First-principles data

| crystal | case | method | remark | activation barrier from the adsorbed reactant [eV] |
|---|---|---|---|---|
| *BN(C(CH3)(NCH3))(CH3) dissociation to *Me-amd + *B on Ru(0001) | Me-amd: N,N'-dimethylacetamidinate | rev-vdW-DF2 | this method missed its lab check | 1.12 |
| dissociation of adsorbed MoO2Cl into adsorbed MoO2 and Cl on Mo(111) | - | r2SCAN+rVV10//rev-vdW-DF2 | the same calculation in rev-vdW-DF2 missed its lab check | 0.32 |